{"compound": "wurtzite GaN", "space_group": "P6_3mc", "system": "Sr atom occupying a Ga lattice site, charge +1, spin 1, about Cs symmetry, nucleus: Ga with 4 N at 1.93 to 1.95 Å, 3.33 Å from the atom with the most spin, mean of 2 alike", "method": "DD-PBE0 on HSE06 geometries", "quadrupole coupling eQVzz/h of ⁶⁹Ga [MHz]": -4.28, "net spin on the atom (in its Voronoi cell) [electrons]": -0.002}